amorphous indium gallium zinc oxide with an atomic ratio of In:Ga:Zn = 4:1:1, Ga atom (bonded to 5 O; 3.59 Å from the defect) at interstitial H (charge +1; as a hydroxyl; nearest metals In at 2.3 Å, In at 2.6 Å, Zn at 2.6 Å, In at 2.6 Å and In at 2.8 Å) by LAK on r²SCAN geometries (remark: such values missed their lab check; a learned potential made the glass) -> ⁷¹Ga quadrupole coupling constant (C_Q) 6.2 MHz
amorphous indium gallium zinc oxide with an atomic ratio of In:Ga:Zn = 1:3:2, Ga atom (bonded to 4 O at 1.82 to 1.86 Å) (the higher in coupling of 2 such), non-defective cell, melt-quench realization 4 by DFT (r2SCAN) (remark: such values missed their lab check; a learned potential made the glass) -> ⁷¹Ga quadrupole coupling constant (C_Q) 13.5 MHz, electric field gradient asymmetry parameter 0.48
a-InGaO (In:Ga = 1:1), Ga atom (bonded to 4 O; 3.53 Å from the defect) at an O vacancy holding one H (charge +1; as H on metal; the missing O was bonded to 1 In and 2 Ga; nearest metals Ga at 1.8 Å, Ga at 2.2 Å, In at 2.5 Å, Ga at 2.8 Å and In at 3.6 Å) by LAK on r²SCAN geometries (remark: such values missed their lab check; a learned potential made the glass) -> ⁷¹Ga quadrupole coupling constant (C_Q) 16.3 MHz
amorphous InGaZnO4 of low density (4.75 g/cm³), Ga atom (bonded to 4 O; 2.05 Å from the defect) at an O vacancy (charge 0; the missing O was bonded to 2 Ga and 1 Zn; nearest metals Ga at 2.1 Å, Ga at 2.4 Å, Zn at 2.6 Å, In at 3.6 Å and In at 3.6 Å) by HSE06 on r²SCAN geometries (remark: such values missed their lab check; a learned potential made the glass) -> ⁷¹Ga quadrupole coupling constant (C_Q) -17.4 MHz
amorphous Ga2O3, Ga atom (bonded to 5 O at 1.84 to 2.02 Å), defect-free, quenched sample 1 by HSE06 on r²SCAN geometries (remark: such values missed their lab check; a learned potential made the glass) -> ⁷¹Ga quadrupole coupling constant (C_Q) -20.9 MHz
amorphous In-Ga oxide (In:Ga = 1:5), Ga atom (bonded to 4 O at 1.82 to 1.88 Å) (the highest in coupling of 3 such), defect-free, quenched sample 1 by DFT (r2SCAN) (remark: such values missed their lab check; a learned potential made the glass) -> ⁷¹Ga quadrupole coupling constant (C_Q) -9.1 MHz, electric field gradient asymmetry parameter 0.68
amorphous indium gallium zinc oxide with an atomic ratio of In:Ga:Zn = 1:1:4, Ga atom (bonded to 5 O at 1.83 to 2.15 Å), non-defective cell, melt-quench realization 3 by LAK on r²SCAN geometries (remark: such values missed their lab check; a learned potential made the glass) -> ⁷¹Ga quadrupole coupling constant (C_Q) 26.2 MHz
amorphous indium gallium zinc oxide with an atomic ratio of In:Ga:Zn = 2:1:1, Ga atom (with a share of the trapped electrons; neighbours O at 1.84, 1.96 and 2.04 Å; nearest metal In at 2.66 Å; 1.62 Å from the defect) at an O vacancy holding one H (charge -1; as H on metal; the missing O was bonded to 3 In and 1 Zn; nearest metals Ga at 1.6 Å, In at 1.7 Å, In at 2.4 Å, Zn at 3.0 Å and In at 3.6 Å) by LAK on r²SCAN geometries (remark: such values missed their lab check; a learned potential made the glass; metals trap two of the electrons, and in HSE06 such forms are almost never as stable as charge +1) -> ⁷¹Ga quadrupole coupling constant (C_Q) -26.9 MHz, electric field gradient asymmetry parameter 0.74
amorphous Ga-Zn oxide (Ga:Zn = 1:2), Ga atom (bonded to 4 O; 3.78 Å from the defect) at an O vacancy holding two H (charge +2; as one H on metal and a hydroxyl; the missing O was bonded to 2 Ga and 1 Zn; nearest metals Ga at 1.8 Å, Ga at 1.9 Å, Zn at 2.3 Å, Zn at 2.7 Å and Zn at 3.6 Å) by LAK on r²SCAN geometries (remark: such values missed their lab check; a learned potential made the glass; the sign means little, as η is near 1) -> ⁷¹Ga quadrupole coupling constant (C_Q) 13.8 MHz
amorphous In-Ga-Zn oxide (In:Ga:Zn = 2:2:1), Ga atom (bonded to 4 O at 1.82 to 1.90 Å) (the lower in coupling of 2 such), defect-free, quenched sample 4 by LAK on r²SCAN geometries (remark: such values missed their lab check; a learned potential made the glass) -> ⁷¹Ga quadrupole coupling constant (C_Q) -17.7 MHz
a-InGaO (In:Ga = 3:1), Ga atom (bonded to 5 O at 1.88 to 2.12 Å), non-defective cell, melt-quench realization 1 by HSE06 on r²SCAN geometries (remark: such values missed their lab check; a learned potential made the glass) -> ⁷¹Ga quadrupole coupling constant (C_Q) -18.3 MHz
amorphous indium gallium zinc oxide with an atomic ratio of In:Ga:Zn = 1:1:2, Ga atom (bonded to 4 O; 3.15 Å from the defect) at interstitial H (charge -1; as a hydroxyl; nearest metals In at 2.5 Å, In at 2.6 Å, In at 2.8 Å, Zn at 2.8 Å and Ga at 3.0 Å) by DFT (r2SCAN) (remark: such values missed their lab check; a learned potential made the glass; metals trap two of the electrons, and in HSE06 such forms are almost never as stable as charge +1; includes a lasting rearrangement of the glass) -> ⁷¹Ga quadrupole coupling constant (C_Q) 22.5 MHz, electric field gradient asymmetry parameter 0.15